Calculated properties

Crystal  Symmetry  System  Method  ΔE_sub [eV]
TiCoNi2Al4  P4/mmm  Mg_{Ti} defect, 1 of 4 replaced  PET-MAD-S 1.6 (machine-learned potential)  0.95